Q: What does r2SCAN with independent particles and r2SCANh's gap, at 266 nm give for Sc2(SeO3)2(SeO4) [P21/c] (gap: own, wavelength: 266, thickness: 500)?
A: The index of refraction at λ = 266 nm (if hν is below the direct bandgap) is 2.04 and the refractive-index anisotropy Δn at 266 nm (when below the direct energy gap) is 0.226.